First-principles data

When the (010) facet of monoclinic CdHgSe₂ (No. 8) (slab thickness = 8.7 Å) is calculated with GGA-PBEsol, the CBM depth below vacuum is 4.60 eV.
When a sheet of HfTeSe4 (C2/m) (2 layers) is calculated with r²SCAN, the CBM depth below vacuum is 4.62 eV.
When the (112̄0) facet of trigonal BInSb₂ (No. 156) (slab thickness = 8.1 Å) is calculated with BEEF-vdW, the CBM depth below vacuum is 4.46 eV.
When the (112̄0) facet of trigonal Pb₂SrTe₃ (No. 164) (slab thickness = 6.9 Å) is calculated with HSE06, the CBM depth below vacuum is 3.62 eV.
We ran HSEsol on the (100) facet of monoclinic AlInS₂ (No. 5) (slab thickness = 20.0 Å) and found that its CBM depth below vacuum is 3.31 eV.
We ran HSEsol on the (100) facet of tetragonal GaNSr (No. 129) (slab thickness = 5.7 Å) (remark: doubtful: this k-mesh is coarse for a metal) and found that its CBM depth below vacuum is 3.26 eV.
We ran GAM on the (112̄0) facet of rhombohedral CdS (No. 160) (slab thickness = 6.2 Å) and found that its CBM depth below vacuum is 3.94 eV. Experiment gives CdS (P63mc) an electron affinity of 4.5 eV (n-type).
When the (100) facet of tetragonal CdHg₂Te₃ (No. 119) (slab thickness = 9.2 Å) is calculated with HLE17, the CBM depth below vacuum is 5.18 eV.